Simulation summary

crystal, space group, system, theory, remark, result
tetragonal HfTiNi₂Ge₄, P4mm, "Zr at the Hf position, 1-in-4 replacement", r2SCAN, -, a 3.747 Å; cell parameter along the c axis 8.654 Å; mean distance between the dopant and its 12 nearest neighbours 2.880 Å; lattice volume change on a per-atom basis 0.311 %
(0 1 0)-oriented orthorhombic Au₃In₄Sb₂ surface, Immm, t_film = 4.7 Å, HSE06, doubtful: it includes the strain energy of another functional's geometry, surface energy σ 0.44 J/m²
rhombohedral NaF₃, R3̄m, -, SevenNet-l3i5 (machine-learned potential), -, atomic volume 16.1 Å³ per atom
(1 0 0)-oriented tetragonal U₂Pd₂In surface, P4/mbm, t_film = 3.7 Å, r2SCAN, doubtful: it includes the strain energy of another functional's geometry, surface energy σ 1.50 J/m²
Sc5IrIn4, P4/mmm, -, PBEsol, -, magnetic moment 0.04 μ_B/atom
triclinic RbCl₃, P1̄, "Se at the Cl position (site 2 of 3), 1-in-18 replacement", PBEsol+SOC, -, total magnetic moment per cell 0.946 μB; maximum site-projected spin moment 0.404 μB; max. abs. orbital moment on a single atom 0.056 μB
(0 1 0)-oriented orthorhombic Pd₅CuGa₆ surface, Cmmm, t_film = 13.0 Å, r2SCAN, -, surface energy σ 0.87 J/m²
(1 0 0)-oriented tetragonal TaCo₄Al₃ surface, I4/mmm, t_film = 4.1 Å, PBEsol+SOC, doubtful: it includes the strain energy of another functional's geometry, surface energy σ 2.37 J/m²
(112̄0)-oriented hexagonal HfNbCSn surface, P6₃mc, t_film = 8.1 Å, PBEsol, -, density of states N(E) averaged over approximately EF ± 0.2 eV 0.514 states/eV per atom
CoSb2-type iridium pernitride, -, "Pt at the Ir position, 1-in-12 replacement", r2SCAN, -, ΔE_sub 0.98 eV
Mo3AsP2, R32, -, r2SCAN, -, atomic volume 15.0 Å³ per atom
rock-salt lead telluride, -, "Sn at the Te position, 1-in-16 replacement", PBEsol, doubtful, ΔE_sub 1.78 eV